DFT results

Compound, Symmetry, Method, Cell volume per atom [A^3/atom]
Pb6Si3C, "R3m, rhombohedral", PBEsol, 29